First-principles data

Calculations on tetragonal LiVO₂ in No. 141 (gap: HSE06, wavelength: 589, thickness: 500) with r2SCAN+U with independent particles and HSE06's gap, at long wavelengths yield a zero-frequency IPA refractive index n(0) of 2.16 and a zero-frequency birefringence at the independent-particle level of 0.140.
With r2SCAN+rVV10 with independent particles and HSE06's gap, at long wavelengths, we obtain for rhombohedral NaLuS₂ in No. 166 (gap: HSE06, wavelength: 450, thickness: 500) a zero-frequency IPA refractive index n(0) of 2.23 and a zero-frequency birefringence at the independent-particle level of 0.111.